DFT results

According to r2SCAN meta-GGA, TiV5Ga2 (P42/mcm) has a magnetic moment per atom of 0.00 μB per atom.
According to r²SCAN+U, Fe$_2$GaIrO$_6$ (No. 146) has a magnetic moment per atom of 0.00 μB per atom.
According to r²SCAN+D4, 1T-vanadium(IV) sulfide (remark: the magnetic order is undecided) has a magnetic moment per atom of 0.33 μB per atom.
According to r²SCAN+U, Mo2O3 (Pbca) has a magnetic moment per atom of 0.00 μB per atom.